Computed values

Formula, Symmetry, System, Theory, Remark, Result
K6MnTe4, "P63mc, no. 186", -, PBE0, -, calculated maximum gap around the Fermi energy 3.018 eV; calculated energy of the lowest unoccupied state relative to the highest occupied state 3.018 eV; highest spin magnetic moment among all atomic sites 4.612 Bohr magnetons
Zr5FeSb3, "P63/mcm, no. 193", "Co_Fe defect, 1 of 4 replaced", HSE, doubtful, substitution energy -0.7 eV